First-principles data

Within HSE, scheelite-type CaMoO4 (space group I41/a) is found to have a κ_L along the highest-κ_L direction (BTE, HSE06, 300 K) of 3.01 W/mK.
Within r²SCAN+rVV10, MgZn₄Te₅ (space group I4̄, tetragonal) (temperature: 300) is found to have a r2SCAN Boltzmann-transport lattice thermal conductivity κ_l along the best-conducting direction at 300 K of 14.78 W/mK, an isotopically pure average lattice thermal conductivity at 300 K (r2SCAN, BTE) of 15.01 W/mK, a fractional four-phonon contribution to the inverse lifetime of heat-carrying phonons at 300 K from Boltzmann transport theory at the r2SCAN level of 20.2 %, a phonon mean free path at 50% cumulative lattice thermal conductivity at 300 K (BTE, r2SCAN) of 481.8 nm, an a-axis lattice thermal conductivity at 300 K (r2SCAN, phonon BTE) of 14.78 W/mK and a b-axis κ_l at T = 300 K obtained by solving the BTE with the r²SCAN functional of 14.78 W/mK.
NaZnP (space group P4/nmm, tetragonal) was studied in PBEsol, with the gap widened to HSE06's, where its ion-clamped dielectric constant (E_g increased to the HSE06 value) equals 7.8 and its total (electronic + ionic) dielectric constant with the gap shifted to that of HSE06 equals 16.1.
Within r²SCAN, Cu₂ZnSiTe₂S₂ (space group P1, triclinic) is found to have a B_0 of 69 GPa.
AgCNTe (space group R3m, rhombohedral) was studied in HSE, where its computed minimum direct energy gap equals 2.67 eV, its computed E_g (with SOC) equals 2.47 eV, its mass per unit volume equals 3.60 g/cm^3 and its ΔE vs. competing phases equals 419 meV per atom.
Ag₂MgGeS₄ (space group I4̄, tetragonal) was studied in AMSET without the carriers' screening of phonons (r²SCAN's bands fitted to HSE06's, with spin-orbit coupling), where its polar optical phonon (POP) fraction of intrinsic electron scattering at 600 K equals 89 %, its thermoelectric power factor (PF) anisotropy ratio, best/worst axis, with electron doping optimised for the best axis (AMSET, T = 600 K) equals 1.0, its n-type PF_max at 600 K (AMSET, best axis) equals 4.1 μW/(cm K²), its electrical conductivity at an electron concentration of 10¹⁹ cm⁻³ and 600 K (AMSET) equals 83 S/cm and its AMSET carrier mobility at an n-type doping level of 10¹⁹ cm⁻³ and T = 600 K equals 52 cm² V⁻¹ s⁻¹.
Within isotropic Eliashberg theory in r²SCAN, SrCu₃As₂ (space group C2/m, monoclinic) is found to have a T_c (isotropic Migdal–Eliashberg) of 0.3 K.
Within Boltzmann equation in r²SCAN+U, Li₂NiF₄ (space group Imma, orthorhombic) (remark: without scattering by spins) is found to have a lattice thermal conductivity anisotropy κ_max/κ_min at 300 K (r2SCAN+U, BTE) of 1.90, a lattice thermal conductivity along the least conductive direction at 300 K (BTE, r2SCAN+U) of 5.13 W/mK and an average κ_lat (r2SCAN+U, 300 K) of 6.80 W/mK.